Simulation summary

Within r2SCAN, Cl replacing Co at the Σ3 (112)[1$\bar{1}$0] symmetrical tilt grain boundary in C1 CoSi$_2$ (solute on the Co site 3.2 Å away from the interface plane, boundary area of 1.04 nm² per solute atom) (remark: not checked against measurements) is found to have a segregation energy relative to a substitutional site in bulk CoSi$_2$ (negative = favorable segregation) of 0.96 eV.